DFT results

KLiSe (Pnma) by HSE06 => magnetization M 0.00 μB per atom
CLa5Sn3 (P6_3/mcm) by r2SCAN => magnetization M 0.10 μB per atom
PbSnO3 (P6322) by r2SCAN => magnetization M 0.00 μB per atom
Be2HP (R-3m) by r2SCAN => magnetization M 0.00 μB per atom
BaCo3O6 (P63/m) by r2SCAN (remark: the magnetic order is undecided) => magnetization M 0.00 μB per atom
B2Ge5O9Te4 (C2) by PBE => magnetization M 0.00 μB per atom
Ca4CdSb4 (Cmce) by r2SCAN+rVV10 => magnetization M 0.00 μB per atom
CrIr5Ru2 (Cmmm) by PBE => magnetization M 0.00 μB per atom
NaLiMn3As3 (R3m) by r2SCAN (remark: the magnetic order is undecided) => magnetization M 0.00 μB per atom
AlAu2Lu (Fm-3m) by r2SCAN => magnetization M 0.00 μB per atom
cubic CsF3Pb by PBE0 => magnetization M 0.00 μB per atom
K2PtBi2 (P21/c) by r2SCAN+rVV10 => magnetization M 0.00 μB per atom
F3Pd (R-3) by PBE => magnetization M 0.00 μB per atom [observed: saturation moment per atom = 0.225 μB (LiSbF6 type, 4.2 K, magnetization vs 1/H)]
Al3CuSc2 (R-3m) by r2SCAN => magnetization M 0.00 μB per atom
CuLiSc2Se4 (R3m) by r2SCAN => magnetization M 0.00 μB per atom
NaO5TiV (C2/c) by r2SCAN => magnetization M 0.00 μB per atom
H6NiV2 (Immm) by r2SCAN => magnetization M 0.00 μB per atom
O2Zr (P4/nmm) by PBE => magnetization M 0.00 μB per atom
Ba3BiFe2O9 (Pnnm) by r2SCAN+U (remark: the magnetic order is undecided) => magnetization M 0.07 μB per atom
V5IrSi2 (Pmmm) by r2SCAN => magnetization M 0.00 μB per atom
HgI (I4/mmm) by r2SCAN+D4 => magnetization M 0.00 μB per atom
Na4Co3F12 (P-1) by r2SCAN+U => magnetization M 0.26 μB per atom
BBe2BrO3 (R32) by PBE => magnetization M 0.00 μB per atom
Lu2S5Sr2 (C2/m) by r2SCAN+rVV10 => magnetization M 0.00 μB per atom
IrNa2O4 (C2/c) by r2SCAN => magnetization M 0.00 μB per atom
CoCuH2O4 (Pm) by r2SCAN+rVV10 => magnetization M 0.00 μB per atom
Rb2Pb2Ge2O9 (Cmcm) by r2SCAN => magnetization M 0.00 μB per atom
Pb2Mn2CrO9 (P-1) by r2SCAN+U (remark: the magnetic order is undecided) => magnetization M 0.43 μB per atom
C3LaN3 (P6_3/m) by r2SCAN => magnetization M 0.00 μB per atom
F4MnTl (C2/c) by r2SCAN+U (remark: the magnetic order is undecided) => magnetization M 0.67 μB per atom
ordered CsI0.5Br0.5 (P4/mmm) by HSE06 => magnetization M 0.00 μB per atom
BeF5Rb3 (P-43m) by PBE => magnetization M 0.00 μB per atom